Simulation summary

Task: estimate the r2SCAN result for Sc2HfN3 (P-3m1).
Answer: theoretical density 7.52 g/cm^3, energy relative to competing phases 13 meV per atom, crystal binding energy relative to isolated atoms 6.95 eV atom⁻¹ and Fermi-level density of states 0.17 per eV per atom

Experimentally, InSb (F-43m) has a band gap of 0.18 eV (sphalerite, at Γ).
Q: What does evGW0 give for zinc-blende InSb (F-43m)?
A: The calculated band gap is 0.57 eV.

Task: estimate the r2SCAN result for NaBiS2 (R-3m).
Answer: V/N 23.9 Å3/atom

Q: What does r2SCAN+rVV10 give for a neutral Te-site vacancy in Cd3ZnTe4 (R3m)?
A: The change in net magnetic moment per vacancy is 0.00 Bohr magnetons.

Q: What does r2SCAN give for Mn3N(11-21) surface (P6_322) (remark: on (11−21), next to Mn)?
A: The r2SCAN activation energy for dissociation of adsorbed H2O is 0.76 eV, the adsorption energy ΔE_ads of H2O dissociated into neighboring fragments, calculated with r2SCAN is -1.80 eV and the TS energy for H2O bond scission calculated with the r2SCAN meta-GGA is -0.14 eV.

Task: estimate the HSE06 result for SnNbO4 (Cm).
Answer: calculated minimum direct energy gap 2.32 eV and calculated energy gap including spin-orbit interaction 1.89 eV

Task: estimate the r2SCAN result for a neutral O-site vacancy in Ba3Ir2O9 (R-3m).
Answer: change in net magnetic moment per vacancy 0.00 Bohr magnetons

Task: estimate the r2SCAN result for Fe2Rh2Ga (R-3m).
Answer: theoretical density 9.71 g/cm^3, energy relative to competing phases 103 meV per atom, crystal binding energy relative to isolated atoms 4.95 eV atom⁻¹ and Fermi-level density of states 0.48 per eV per atom